{"formula": "CaLa2CoBi", "sg": "#123", "case": "point defect Ca_La (q = 0), pure-element reservoirs, 30-atom supercell", "xc": "r2SCAN+rVV10", "defect formation energy [eV]": 0.54}